| Crystal | Symmetry | Case | Functional | Remark | Result |
|---|---|---|---|---|---|
| Hf2GeAs3 | #115 | - | r²SCAN | - | average DOS within approximately ±0.4 eV of the Fermi level 0.296 states/eV per atom |
| RuIrO4 | #65 | C_i (q = 0), cell size N_atoms = 24 | HSE06 | - | average DOS within approximately ±0.4 eV of the Fermi level 0.259 states/eV per atom |
| Ba3LaO4 | #139 | (100)-oriented surface, 13.4 Å thin film | GGA-PBEsol | - | average DOS within approximately ±0.2 eV of the Fermi level 0.310 states/eV per atom |
| Ba2ScPbO6 | #225 | H_i (q = 0), cell size N_atoms = 40 | HSE06 | doubtful: the average over energy may be far from the value at the Fermi level itself, and can even change the other way | average DOS within approximately ±0.4 eV of the Fermi level 0.603 states/eV per atom |
| YSc4Hf | #38 | (110)-oriented surface, 8.3 Å thin film | HSE06 | - | theoretical bandgap energy 0.0 eV |
| Ge7C | #25 | - | r²SCAN | - | average DOS within approximately ±0.4 eV of the Fermi level 0.059 states/eV per atom |
| VNiGe | Pnma | (110) surface, 7.7 Å film | r²SCAN | - | average DOS within approximately ±0.2 eV of the Fermi level 0.875 states/eV per atom |
| MgZn2Se3 | #119 | (100)-oriented surface, 10.1 Å thin film | GGA-PBEsol | - | IP 5.8 eV |